Compound; System; Method; Remark; Result
surface reaction SiF₂* → SiF* + F* on the Ni-terminated δ-Ni₂Si(100) surface (axes b < a < c); -; RPBE//rev-vdW-DF2; not checked against measurements; ΔE of reaction with adsorbates at infinite separation 0.38 eV
densified amorphous SiO2; reaction Si-O + H2O → Si-OH + H-O of one molecule with one Si-O bond, at one 1.62 Å bond picked for a low transition state, with the attacked Si bonded to 4 O, and the leaving O to 2 Si at an angle of 138° to the bond; rev-vdW-DF2 on r²SCAN+rVV10 geometries; "the same calculation in r2SCAN+rVV10 missed its lab check on reaction energies; the glass is a bond-switching model"; reaction energy relative to the gas-phase molecule and the pristine glass (negative = exothermic) -0.50 eV
gaseous MoO(NHSiH2NHSiH2F)F3; -; ωB97X-D3(BJ); -; permanent electric dipole moment (μ) 4.14 D
amorphous oxide with a metal composition of In:Ga:Zn = 3:1:1; In atom (bonded to 5 O at 2.03 to 2.38 Å), defect-free, quenched sample 1; r²SCAN; "such values missed their lab check, which had only other elements; a learned potential made the glass; the sign means little, as η is near 1"; "¹¹⁵In NMR quadrupolar coupling parameter C_Q -109 MHz; electric field gradient asymmetry parameter 0.99"
excess Zn atom in non-crystalline WN; relaxed from the largest voids, mean over sites; PBEsol on r²SCAN geometries; "the same calculation in r2SCAN missed its lab check; a learned potential made the glass; the glass settled further at some sites; other atoms move most in some hops; some hops don't start from their lowest state; single hops understate the barrier to diffusion"; "lowest single-hop migration barrier 1.22 eV; solution energy at the saddle point of the lowest-barrier hop, relative to bulk Zn 1.97 eV"
EtI adsorbed on Si(100)-(2×1), with one OH and one H on each dimer, and every OH on the same side of the row; coverage 0.85 per nm², intact; ωB97M-V//r²SCAN+rVV10; not checked against measurements; Ead (negative values indicate attraction to the surface) -0.47 eV
Mg-substituted rutile TiO₂ (8-f.u. supercell, 1 Mg_Ti, 1 oxygen vacancy); lowest arrangement found, (101) film clamped to the lattice of MoO2, space group P1; GGA-PBEsol; "not checked against measurements; for one orientation of the dopants"; "E(strained) − E(stress-free) 58.8 meV per formula unit; average biaxial stress (+ tensile, − compressive) 7.6 GPa; in-plane epitaxial strain applied through basal lattice constant a (positive for tension) 5.12 %; film in-plane strain set through cell parameter c (positive in tension) -6.73 %"
bare amorphous InGaZnO4; "C atom (bonded to 2 H, O and C; C-O 1.46 Å, C-C 1.51 Å) of intact adsorbed Si(OEt)4, coverage 0.86 per nm²"; r²SCAN ΔSCF on r²SCAN+rVV10 geometries; "not checked against measurements; one small patch, and a learned potential made the glass; at best metastable, as a reacted form is lower"; "core-level C 1s binding-energy shift (relative to C bonded to 2 H, O and C in gaseous Si(OEt)4) 0.39 eV; initial-state part of the C 1s shift (relative to C bonded to 2 H, O and C in gaseous Si(OEt)4) 1.52 eV; final-state (screening) part of the C 1s shift (relative to C bonded to 2 H, O and C in gaseous Si(OEt)4) -1.13 eV"
amorphous Al2O3 with 7.2 OH per nm², carrying the product of MoCl5 → MoCl4* + Cl* (with one of the surface's O pulled off it and onto the Mo in the product's settled form, so that the unit has no bond to the surface); reaction MoOCl4* + H2 → MoHOCl3* + HCl, 1.11 nm² cell, gas at 10 Pa; transition-state theory on r²SCAN+rVV10; "not checked against measurements; one patch of a glass that a learned potential made; the precursor's own reaction is doubtful; the slab has a lower form"; "Arrhenius activation energy of the surface reaction starting from the adsorbed state at 250 °C 1.00 eV; log10(A / s⁻¹) for the reaction from the adsorbed state at 250 °C 9.6; log10 of the rate constant from the adsorbed state in s⁻¹ at 250 °C -0.1; base-10 logarithm of the reverse rate coefficient in s⁻¹ at 250 °C 11.0; kB T² d ln k_des/dT for the gaseous product at 250 °C 0.45 eV; lg(A/s⁻¹), desorption of the gaseous product, T = 250 °C 15.3"
baddeleyite (zirconium dioxide); vacancy on the O sublattice, threefold O site, charge +2, no free-carrier scattering, 1e20 defects/cm³, 300 K, relaxation-time approximation; HSE06 (partly with r²SCAN force constants) + T-matrix and Boltzmann transport; "the same calculation in r2SCAN missed its lab check on dopants that give free carriers; the defect's scattering is probably a little low; the host's anharmonic force constants fit less well than usual; a lower structure may have been missed; this charge state may not be the stable one"; "ν at 50% cumulative κL 2.6 THz; MFP at the 50% point of the phonon thermal conductivity accumulation function 31 nm"
a 2-atom Rh cluster on Ir(111); lowest form found, unreacted with the surface; GGA-PBEsol; the same calculation in r2SCAN+rVV10 missed its lab check; "binding energy per atom relative to isolated adatoms (positive = bound) 0.24 eV; ΔE for detaching one adatom to infinite separation on the surface 0.48 eV; per-atom energy with the bulk metal as zero 1.16 eV; per-atom atomisation energy of the adsorbed cluster into gas-phase atoms, leaving the clean slab 5.51 eV"
aqueous C5H7NO4²⁻; "singlet; ligand, in any protonation state: L-glutamate"; B3LYP-D4/C-PCM with no outer waters; -; "distance from the most positive H to its bonded N atom 1.022 Å; zero-point vibrational energy (ZPVE) 330.0 kJ mol⁻¹"
O at the coincidence boundary between Ru (0001) and 3C-SiC (111) terminated by Si; substituting for Ru 0.4 Å from the interface plane, one solute atom per 0.76 nm², matched at 4:3 surface cells, rotated by 30°, SiC strained by 1.4% and 1.4%; r²SCAN; "not checked against measurements; an idealized interface, with no sites tried inside the SiC; the solute relaxes over 1 Å off that site"; segregation energy relative to an interstitial site in bulk Ru (negative = favorable segregation) -2.30 eV
amorphous InZnO_x (In/Zn = 1/3); O atom (neighbours Zn at 1.91 Å (which has 4 O), Zn at 2.06 Å (5 O), Zn at 2.08 Å (4 O), In at 2.15 Å (5 O)), defect-free, quenched sample 1; HSE06 ΔSCF on r²SCAN geometries; "not checked against measurements; a learned potential made the glass"; O 1s core-level binding energy shift relative to the O average in the defect-free film -0.30 eV
amorphous oxide with a metal composition of In:Ga:Zn = 1:1:4; "O atom (bonded to 1 In, 1 Ga and 1 Zn; 3.73 Å from the defect) at an O vacancy holding two H (charge +2; as one H on metal and a hydroxyl; the missing O was bonded to 1 Ga and 2 Zn; nearest metals Ga at 1.8 Å, Zn at 1.9 Å, Zn at 2.9 Å, Ga at 3.3 Å and Zn at 3.4 Å)"; LAK on r²SCAN geometries; "such values missed their lab check; a learned potential made the glass"; ¹⁷O quadrupolar coupling constant C_Q 4.69 MHz
non-crystalline In₂O₃; "O atom (of a hydroxyl; neighbours In at 2.25 Å (which has 5 O), In at 2.30 Å (6 O), In at 2.35 Å (6 O); H at 0.996 Å; 1.0 Å from the defect) at interstitial H (charge +1; as a hydroxyl; nearest metals In at 2.6 Å, In at 2.6 Å, In at 2.9 Å, In at 3.0 Å and In at 3.2 Å), 1 eV broadening, energy scale calibrated to ZnO's measured peak"; LAK with a full core hole on r²SCAN geometries; "not checked against measurements; a learned potential made the glass"; "O K-edge σ_abs at peak 1 of 3 0.87 Mb; maximum cross-section σ_max of O K-edge absorption peak 2 of 3 1.16 Mb; absolute height of the 3rd of 3 oxygen K-edge absorption peaks 1.09 Mb"
supported Mn_6 cluster on bare m-HfO₂(1̄11); unreacted with the surface; r²SCAN+rVV10; "this method missed its lab check; the flat form isn't level"; energy of the heaped or upright form less the flat-lying form 0.04 eV
Mn-for-W substitution in a freestanding 2H-phase WS₂ monolayer; -; rev-vdW-DF2; "its spin or shape changed in this method; not checked against measurements"; formation energy when neutral (from α-Mn and bcc W) 1.81 eV
amorphous oxide with a metal composition of In:Ga:Zn = 1:2:1; "Ga atom (neighbours O at 1.83, 1.93 and 1.94 Å; nearest metal Ga at 2.95 Å; 1.74 Å from the defect) with the most spin in its sphere at an O vacancy (charge +1; the missing O was bonded to 3 Ga; nearest metals Ga at 1.7 Å, Ga at 1.9 Å, Ga at 2.6 Å, Ga at 3.4 Å and Zn at 3.4 Å)"; HSE06 on r²SCAN geometries; "not checked against measurements; a learned potential made the glass; this method's Ga and In couplings were 30 to 70% too small in two measured radicals; the isotropic part lacks core polarization; this form is never the stable one in HSE06"; "a_iso for ⁶⁹Ga 1199 MHz; gallium-69 principal hyperfine value of least magnitude 1142 MHz; ⁶⁹Ga hyperfine coupling Ayy (intermediate-magnitude principal value) 1145 MHz; principal ⁶⁹Ga hyperfine coupling constant of largest magnitude 1309 MHz"
amorphous GaZnO_x (Ga/Zn = 5/1); "O atom (neighbours Ga at 1.89 Å (which has 4 O), Ga at 1.89 Å (4 O), Ga at 1.90 Å (4 O); 2.45 Å from the defect) at an O vacancy (charge +1; the missing O was bonded to 3 Ga; nearest metals Ga at 1.8 Å, Ga at 2.0 Å, Ga at 2.3 Å, Ga at 3.2 Å and Ga at 3.7 Å)"; LAK on r²SCAN geometries; "not checked against measurements; a learned potential made the glass; this form is never the stable one in HSE06"; "A_iso(¹⁷O) -83.0 MHz; principal ¹⁷O HFCC (smallest in magnitude) -73.0 MHz; intermediate-magnitude principal value of the ¹⁷O hyperfine tensor -74.0 MHz; largest-magnitude principal value of the ¹⁷O hyperfine tensor -104 MHz"
gas-phase reaction PtF2 → PtF + F; -; PBE0-D3(BJ); "not checked against measurements; spin-orbit coupling is treated only roughly"; "BDE_298 428.2 kJ mol⁻¹; ΔS of reaction at T = 298 K and p = 1 bar 141 J/(mol K)"
clean C54-TiSi₂(001) slab; "surface Si atom (bonded to 4 Ti, and to Ge of the adsorbate; 0.1 Å above the adsorbate-free surface's top heavy atom) beside reacted GeH4 (split into GeH3 (on Si and Ti) and H (on Si and Ti)), coverage 0.64 per nm²"; r²SCAN+rVV10; "the thin slab distorts; the surface is metastable, as it has a lower form; other products may be lower"; "minimum Si–Ti bond length 2.61 Å; max. Si-Ti bond distance 2.84 Å; Si–Ge bond length to the adsorbate 2.44 Å"
gaseous PbOCl2; name: dichlorooxolead; ωB97M-V//ωB97X-D3(BJ); -; "O 2p character of the orbital vacated on vertical ionization 92 %; Cl 3p character of the orbital vacated on vertical ionization 4 %; rms radius of the orbital vacated by ionization without geometry relaxation 1.2 Å"
the aqueous reaction Si(CH3)(NH2)2(NHSiH3) + H3PO4 → Si(CH3)(NH2)2(OP(O)(OH)2) + SiH3(NH2); undissociated molecules at 1 mol/L in pure water, no explicit solvent; DLPNO-CCSD(T)/CBS//B3LYP-D4 plus ωB97M-V/SMD solvation; checked against only a few measurements; Gibbs free energy of reaction at 25 °C -74.8 kJ mol⁻¹